| Crystal | Space group | Functional | Remark | Formation energy per atom [eV atom⁻¹] |
|---|---|---|---|---|
| monoclinic Al1 N4 Sc1 Y2 | C2/m, #12 | r2SCAN meta-GGA | doubtful: it includes the strain energy of another functional's geometry | -1.74 |